MS2 gives Pb2AsP (space group Amm2) (remark: doubtful: it includes the strain energy of another functional's geometry) a formation energy of 0.2 eV/atom.
DFT (r2SCAN) predicts that Sn2SSe3 (space group Pmn21) (remark: doubtful: it includes the strain energy of another functional's geometry) has a formation energy of -0.4 eV/atom.
DFT (r2SCAN) gives MnAgTl2Te4 (space group I-42m) a formation energy of -0.2 eV/atom.
RPA@r²SCAN gives InLiO2 (space group P63/mmc) a formation energy of -1.9 eV/atom.
DFT (r2SCAN) predicts that Au5In2 (space group Cccm) has a formation energy of -0.2 eV/atom.
DFT (PBEsol) gives Ti3Nb3Ge2Si (space group P-62m) a formation energy of -0.7 eV/atom.
DFT (PBEsol) predicts that Cu2ZnSnSSe3 (space group P1) has a formation energy of -0.4 eV/atom.
hybrid DFT (HSE06) predicts that MnCo2Ni (space group I-4m2) (remark: doubtful: it includes the strain energy of another functional's geometry) has a formation energy of 0.0 eV/atom.